First-principles data

Q: What does DFT (PBEsol) give for Be2ZnSe2Te [I-4m2]?
A: The harmonic average of the effective mass of holes over crystal directions is 0.300 m₀, the polycrystalline shear modulus in the Voigt-Reuss-Hill approximation is 39.50 GPa, the polycrystalline Young's modulus (Hill) is 99.12 GPa, the C11 is 126.8 GPa and the C12 is 25.05 GPa.

Task: estimate the DFT (r2SCAN) result for LaInSe2 [R-3m].
Answer: harmonic average of the effective mass of holes over crystal directions 0.306 m₀